r2SCAN+rVV10 predicts that NaNbOF<sub>4</sub> [C2, #5] has a volume per atom of 14.6 Å3/atom.